Computed values

A surface Co atom (bonded to 9 Co, and to Al of the adsorbate; level with the adsorbate-free surface's top heavy atom; one of 3 alike) beside reacted AlCl3 (split into AlCl (on Co) and 2 × Cl (on Co)) on adsorbate-free Co (0001) facet (surface coverage 1.19 nm⁻²) was studied in r2SCAN+rVV10 (remark: other products may be lower), where its shortest bond length Co-Co equals 2.37 Å, its longest bond length Co-Co equals 2.51 Å and its bond length Co-Al (to the adsorbate) equals 2.36 Å.